Formula & Case & Functional & Remark & ΔG at 25 °C from the lower to the upper of the two points defining the ωB97M-V barrier [kJ mol⁻¹] \\
\hline
acid hydrolysis of the Si–N bond in the silicon nitride cluster model SiF3-NHSiF3 by H3O⁺ in aqueous solution & 3 additional explicit water molecules, 1 M etchant, associative mechanism & B3LYP-D4/C-PCM & this method missed its lab check; probably too high, as the hydronium must stay beside the bond; ωB97M-V's Si-N barriers are far below those from measured etch rates & 44.1 \\
the aqueous cleavage of the Si-O bond of Si(OSiH3)2(OH)-OH (a cluster model of SiO2) by HF with H3PO4 & 3 further explicit waters, etchant at 1 mol/L, its parts already together, associative path & B3LYP-D4/C-PCM & this method missed its lab check & 61.0 \\
aqueous scission of the Si-Si bond in SiH2-Si by water, assisted by NH3, on the edge of a 10-atom silicon cage terminated with H, a cluster model of Si (100) & 3 extra explicit H2O, [etchant] = 1 M, direct route, no adduct & B3LYP-D4/C-PCM & this method missed its lab check & 95.3 \\
aqueous-phase Si–N bond cleavage by H2O, assisted by H3PO4, at the SiF2-NH linkage of the ring SiF2NH(SiH2NH)3 (cluster model of silicon nitride) & 3 additional explicit water molecules, 1 M etchant, associative mechanism & B3LYP-D4/C-PCM & this method missed its lab check; ωB97M-V's Si-N barriers are far below those from measured etch rates & 68.2 \\
Si–O bond cleavage in the silicon oxynitride cluster model Si(NH2)3-OSiH3 by H3PO4 together with H3O⁺ in aqueous solution & with 3 extra water molecules treated explicitly, 1 mol L⁻¹ preassembled etchant, via an associative pathway & B3LYP-D4/C-PCM & this method missed its lab check; probably overstates the barrier, as another protonated group would leave first & 65.3 \\
aqueous cleavage of the Si-O bond of Si(OH)3-OGe(OH)3 (a cluster model of SiGe's oxide) by HF with H3PO4 & with 3 extra water molecules treated explicitly, 1 mol L⁻¹ preassembled etchant, via an associative pathway & B3LYP-D4/C-PCM & this method missed its lab check & 39.8 \\
oxidation of the Si–Ge bond in the SiGe cluster model Si(OH)2F-GeH3 by H2O2 in aqueous solution & stepwise oxidation mechanism, 3 additional explicit waters, etchant concentration 1 mol/L & B3LYP-D4/C-PCM & this method missed its lab check; ωB97M-V's barriers for Ge and SiGe are far above those from measured etch rates & 67.6 \\
the aqueous cleavage of the Si-N bond of Si(NHSiH3)2F-NHSiH3 (a cluster model of silicon nitride) by water (helped by H2SO4) & 3 further explicit waters, etchant at 1 mol/L, its parts already together, associative path & B3LYP-D4/C-PCM & this method missed its lab check; another of the molecules may react from a side branch more easily; ωB97M-V's Si-N barriers are far below those from measured etch rates & 25.4 \\
wet-etch step in which HF in water breaks the Sc-O bond of the Sc2O3 cluster model ScCl2(H2O)-OSc(OH)2(H2O) & 1 M etchant, 3 more waters treated explicitly, bond from the metal to the incoming group forms first & B3LYP-D4/C-PCM & this method missed its lab check; the metal has fewer neighbors than in many solids, so may react far more easily than its film; the metal may hold too few waters; ωB97M-V's barriers on metals are below measured ones; forms with a further bridge, which can be much lower, were left out & 51.8 \\
the aqueous cleavage of the In-N bond of In(OH)2(H2O)-NHIn(OH)2(H2O) (a cluster model of InN) by HF2⁻ & 3 further explicit waters, etchant at 1 mol/L, a path on which the metal first binds the new group & B3LYP-D4/C-PCM & this method missed its lab check; the metal has fewer neighbors than in many solids, so may react far more easily than its film; the metal may hold too few waters; ωB97M-V's barriers on metals are below measured ones; forms with a further bridge, which can be much lower, were left out & 69.1 \\
Si-O bond breaking by HF2⁻ in the water-solvated Si(CH3)F2-OSiH3 cluster model of a low-permittivity organosilicate & 3 additional explicit water molecules, 1 M etchant, associative mechanism & B3LYP-D4/C-PCM & this method missed its lab check; the vibrations don't confirm a saddle & 67.7 \\
wet-etch step in which H3PO4 in water breaks the Ta-O bond of the Ta2O5 cluster model TaO(OH)2-OTaO(OH)2 & 1 M etchant, 6 more waters treated explicitly, bond from the metal to the incoming group forms first & B3LYP-D4/C-PCM & this method missed its lab check; the metal has fewer neighbors than in many solids, so may react far more easily than its film; the metal may hold too few waters; ωB97M-V's barriers on metals are below measured ones; forms with a further bridge, which can be much lower, were left out & 72.0 \\
aqueous cleavage of the Si-O bond of Si(CH3)2-O in the ring Si(CH3)2O(SiH2O) (a cluster model of a low-k organosilicate) by water & associative pathway in pure water, 3 extra explicit H2O & B3LYP-D4/C-PCM & this method missed its lab check & 42.8 \\
the aqueous cleavage of the Si-H bond of Si(SiH3)(SnH3)(OH)-H (a cluster model of SiGeSn) by F⁻ & 3 further explicit waters, etchant at 1 mol/L, associative path & B3LYP-D4/C-PCM & this method missed its lab check & 95.9 \\
the aqueous cleavage of the Sc-O bond of ScCl2(H2O)-OSc(OH)2(H2O) (a cluster model of Sc2O3) by H2O2 (keeping its O-O bond) & 3 further explicit waters, etchant at 1 mol/L, a path on which the metal first binds the new group & B3LYP-D4/C-PCM & this method missed its lab check; the metal has fewer neighbors than in many solids, so may react far more easily than its film; the metal may hold too few waters; ωB97M-V's barriers on metals are below measured ones; forms with a further bridge, which can be much lower, were left out & 47.7 \\
aqueous cleavage of the Si-N bond of Si(OPO(OH)2)(OH)2-NHSiH3 (a cluster model of nitride in phosphoric acid) by HF with H3PO4 & with 3 extra water molecules treated explicitly, 1 mol L⁻¹ preassembled etchant, via an associative pathway & B3LYP-D4/C-PCM & this method missed its lab check; ωB97M-V's Si-N barriers are far below those from measured etch rates & 50.5 \\
the aqueous cleavage of the Ge-S bond of Ge(OH)3-SGeH3 (a cluster model of sulfur-passivated germanium) by HF & 3 further explicit waters, etchant at 1 mol/L, associative path & B3LYP-D4/C-PCM & this method missed its lab check & 71.6 \\
B(OH)2-OSi(OH)3 + HF2⁻ reaction in water (B–O cleavage, borosilicate glass cluster model) & 2 additional explicit water molecules, 1 M etchant, associative mechanism & B3LYP-D4/C-PCM & this method missed its lab check & 40.1 \\
oxidation in aqueous solution of the Si-Si bond in SiH(OH)-Si on an edge of a ten-silicon-atom cage capped with H, mimicking a (100) face, by H2O2 together with NH3 & 3 extra waters included explicitly, relative to the preassociated etchant at 1 M, multistep oxidation path & B3LYP-D4/C-PCM & this method missed its lab check & 57.8 \\
Si–O bond cleavage by H3PO4 in the low-k organosilicate cluster model Si(CH3)(OH)2-OSiH3 in aqueous solution & associative path, 1 extra explicit water, 1 M etchant & B3LYP-D4/C-PCM & this method missed its lab check & 87.9 \\
acid hydrolysis of the Si–O bond in the SiO2 cluster model Si(OSiH3)F2-OSiH3 by aqueous H3O⁺ & 2 additional explicit water molecules, 1 M etchant, associative mechanism & B3LYP-D4/C-PCM & this method missed its lab check; a lower path may exist; probably too high, as the hydronium must stay beside the bond & 91.1 \\
wet-etch step in which HF in water breaks the Si-Ge bond of the SiGe cluster model Si(GeH3)(OH)2-GeH3 & no extra explicit H2O, [etchant] = 1 M, direct route, no adduct & B3LYP-D4/C-PCM & this method missed its lab check; ωB97M-V's barriers for Ge and SiGe are far above those from measured etch rates & 155.9 \\
attack of water on SiF3-OHf(OH)3 (a cluster representing hafnium silicate) that breaks the Si–O bond in aqueous solution & associative pathway in pure water, 3 extra explicit H2O & B3LYP-D4/C-PCM & this method missed its lab check; the metal has fewer neighbors than in many solids, so may react far more easily than its film; the metal may hold too few waters; forms with a further bridge, which can be much lower, were left out & 52.8 \\
B(OH)F-OSi(OH)3 + H2PO4⁻ reaction in water (B–O cleavage, borosilicate glass cluster model) & 3 additional explicit water molecules, 1 M etchant, associative mechanism & B3LYP-D4/C-PCM & this method missed its lab check & 43.0 \\